We ran r2SCAN + spin-orbit coupling on ScFeGa [No. 74] and found that its magnetic hardness parameter √(K/(μ₀M_s²)) is 1.13, its upper bound on (BH)_max is 32 kJ/m³ and its spin magnetization is 0.40 T.